DFT results

Crystal & System & Method & Remark & Dissociation energy at 0 K [eV] \\
\hline
the gas-phase dissociation S(OH)(OtBu)⁻ (rearranged) → S(OtBu) + OH⁻ & - & ωB97M-V//ωB97X-D3(BJ) & not checked against measurements & 2.64 \\
gas-phase dissociation YH(tBu)2⁺ (rearranged) → YH(tBu) + tBu⁺ & - & ωB97M-V//ωB97X-D3(BJ) & not checked against measurements & 2.65 \\
the gas-phase dissociation TiCl3(dmp)⁻ → TiCl3 + dmp⁻ & dmp: 3-dimethylaminopropyl & ωB97M-V//ωB97X-D3(BJ) & not checked against measurements & 4.83 \\
gas-phase dissociation TiCl3(Me-amd)⁻ → TiCl3 + Me-amd⁻ & Me-amd: N,N'-dimethylacetamidinato & ωB97M-V//ωB97X-D3(BJ) & not checked against measurements & 4.02 \\